Computed values

Task: estimate the MACE-MPA-0 (machine-learned potential) result for InAlO3 (R32, rhombohedral).
Answer: atomic volume 10.8 Å³/atom

Q: What does r2SCAN give for TaW3GeSi7 (Cm, monoclinic)?
A: The atomic volume is 13.9 Å³/atom.

Task: estimate the LDA result for SnCdS2 (R-3m, rhombohedral).
Answer: atomic volume 21.4 Å³/atom

Q: What does PBEsol give for HfTaNb2C4 (C2/m, monoclinic) ((001) in-plane biaxial strain of -3%)?
A: The DOS near E_F (about ±0.2 eV) is 0.316 states/eV per atom, the strain energy E_s is 48.50 meV atom⁻¹ and the mean in-plane normal stress in the tension-positive convention is -23.35 GPa.

Task: estimate the MACE-MPA-0 (machine-learned potential) result for ReB4 (rhenium tetraboride) (Immm, orthorhombic) ((010) in-plane biaxial strain of +2.25%).
Answer: strain energy E_s 16.10 meV atom⁻¹ and mean in-plane normal stress in the tension-positive convention 13.40 GPa

Q: What does rev-vdW-DF2 give for Hg2CrO4 (C2/c, monoclinic)?
A: The hole effective mass (harmonic mean over directions) is 0.656 mₑ.

Task: estimate the r2SCAN0 result for ordered Hf0.25Ti0.75O2 (P2, monoclinic).
Answer: theoretical smallest valence-to-conduction band gap at the same k-point 5.288 eV

Task: estimate the r2SCAN result for Sn5Ge3 (Cm) (+3% uniaxial strain along [010], other dimensions held).
Answer: DOS near E_F (about ±0.2 eV) 0.058 states/eV per atom, strain energy E_s 7.247 meV atom⁻¹ and tension-positive uniaxial stress 2.616 GPa

Task: estimate the SevenNet-0 (machine-learned potential) result for ordered In1.5Al0.5O3 (R3, rhombohedral) ([1-100] axis strained uniaxially by +0.75%).
Answer: strain energy E_s 0.387 meV atom⁻¹ and tension-positive uniaxial stress 1.373 GPa

Task: estimate the PBEsol result for Hf4AuAgAl6 (C2/m, monoclinic).
Answer: atomic volume 17.1 Å³/atom

In experiments on unstrained Ga2O3 (corundum, R-3c), the density is 6.44 g/cm³ (calculated from unit cell). In experiments on unstrained Ga2O3 (α, R-3c), a = 4.98, c = 13.43 Å.
Task: estimate the PBEsol result for corundum-type gallium oxide ([1-100] axis strained uniaxially by +1.5%).
Answer: a-axis length 5.055 Å, unit-cell edge length c 13.41 Å, ρ 6.358 g cm⁻³, average nearest-neighbor distance 1.929 Å, shortest bond length from O to its first coordination sphere 1.925 Å and maximum first-shell bond length around oxygen 2.106 Å

Q: What does Tersoff (force field) give for wurtzite beryllium oxide (P63mc, hexagonal) ((0001) in-plane biaxial strain of +3.6%)?
A: The strain energy E_s is 30.49 meV atom⁻¹ and the mean in-plane normal stress in the tension-positive convention is 17.16 GPa.